formula	symmetry	case	functional	remark	result
KBrF6	R-3m	-	r²SCAN	-	elastic constant C<sub>33</sub> 48.20 GPa; elastic constant C<sub>44</sub> 7.63 GPa; Voigt-Reuss-Hill Poisson ratio ν<sub>VRH</sub> 0.305; v<sub>L</sub> (polycrystal) 3.375 km s⁻¹; transverse wave speed c<sub>T</sub> in a polycrystalline solid 1.787 km s⁻¹; Debye temperature from elastic constants 241.8 K
Co<sub>8</sub>Fe	I4/mmm, tetragonal	-	GGA-PBEsol	-	wavenumber of the lowest-lying optical phonon at the Brillouin zone centre (negative if imaginary) 172.9 cm-1
CaO<sub>7</sub>Pr<sub>2</sub>Sc<sub>2</sub>	I4/mmm, tetragonal	on the lattice of SrPr2Sc2O7	GGA-PBEsol	-	magnetic moment per atom 0.33 μ_B/atom
Co2IrSi2	P3m1	-	BEEF-vdW	-	mean density of states in a window of roughly ±0.2 eV centred on E<sub>F</sub> 0.859 states/eV per atom; spin polarization near E<sub>F</sub> -18.90 %; largest atomic spin magnetic moment 1.340 μB
Cl<sub>6</sub>In<sub>2</sub>RbTi	R3, rhombohedral	-1.5% biaxial strain in the (0001) plane	HSE	doubtful: the run may have ended in a false, metastable or unconverged electronic or spin state	calculated E<sub>gap</sub> 0.00 eV
NaO<sub>6</sub>Sn<sub>2</sub>Y	P4/mmm, tetragonal	-	SevenNet-l3i5+D3(BJ) (machine-learned potential)	-	K<sub>0</sub> 160 GPa
MoN<sub>2</sub>Ti	R-3m, rhombohedral	-	SCAN	doubtful: it includes the strain energy of another functional's geometry	formation energy -1.09 eV/atom
C<sub>6</sub>H<sub>18</sub>F<sub>2</sub>N<sub>2</sub>Pd	C2/m, monoclinic	-	r2SCAN+rVV10	-	lattice constant a 8.205 angstrom; lattice parameter b 7.331 angstrom; lattice parameter c 7.282 angstrom; calculated density 2.001 g/cc; average nearest-neighbor distance 1.172 angstrom; conventional unit-cell parameter β 95.53 deg
O<sub>6</sub>SrTa<sub>2</sub>	P4/mmm, tetragonal	-	r²SCAN	-	elastic constant C<sub>33</sub> 435.4 GPa; elastic constant C<sub>44</sub> 59.89 GPa; Voigt-Reuss-Hill Poisson ratio ν<sub>VRH</sub> 0.299; v<sub>L</sub> (polycrystal) 6.940 km s⁻¹; transverse wave speed c<sub>T</sub> in a polycrystalline solid 3.714 km s⁻¹; Debye temperature from elastic constants 515.4 K
C<sub>4</sub>Cl<sub>4</sub>S<sub>3</sub>	P-1, triclinic	-	EV93	doubtful	m<sub>e</sub>* 2.81 m_e
CGeSi	P-3m1, trigonal	-3.6% biaxial strain in the (0001) plane	r2SCAN+rVV10	-	out-of-plane strain ε<sub>⊥</sub> for the (0001) orientation 0.568 %
C<sub>14</sub>H<sub>12</sub>O<sub>8</sub>S<sub>4</sub>	P-1, triclinic	at 3 GPa	r2SCAN+D3(BJ)	-	harmonic average of the effective mass of holes over crystal directions 2.246 m_e
lithium niobate-type GeO<sub>3</sub>Zn	-	-1.6% biaxial strain in the (11-20) plane	PET-OMat-S (machine-learned potential)	-	strain energy E<sub>s</sub> 5.264 meV atom⁻¹; average in-plane stress (tensile positive) -5.550 GPa
TaV<sub>7</sub>	I4/mmm, tetragonal	-	N12	-	mean density of states in a window of roughly ±0.2 eV centred on E<sub>F</sub> 1.826 states/eV per atom
MnCoGa	I4mm	-	rMS-RPBEl	-	volume per atom 12.8 A^3/atom
scheelite O<sub>4</sub>SrW	I4<sub>1</sub>/a, tetragonal	-1.5% uniaxial strain along [110]	GGA-PBEsol	-	volume per atom 14.4 A^3/atom